DFT results

crystal & space group & system & theory & shortest B-Al interatomic distance [angstrom] & d(B–V_Al) with the vacancy at the nearest ideal Al site [angstrom] \\
\hline
aluminium & Fm-3m, #225 & one boron atom captured by a single vacancy, B next to 5 Al & r²SCAN & 2.10 & 1.80 \\